Calculated properties

1. CdS0.886Se0.114 (P63mc), random alloy: hybrid DFT (HSE06) calculated bandgap energy 2.1 eV
2. Zr$_{0.743}$Hf$_{0.257}$S$_2$ (P-3m1), random alloy: hybrid DFT (HSE06) calculated bandgap energy 1.7 eV